MoI3* on Mo(321) was studied in r2SCAN+rVV10//rev-vdW-DF2 (remark: the same calculation in rev-vdW-DF2 missed its lab check on binding energies; a bond is so stretched that an adsorbate may be little more than its pieces; some starts fell apart, so it may be short-lived), where its harmonic free energy of adsorption at 10 Pa (200 °C) equals -7.02 eV, its harmonic free energy of adsorption at 10 Pa (300 °C) equals -6.72 eV and its harmonic free energy of adsorption at 10 Pa (400 °C) equals -6.44 eV.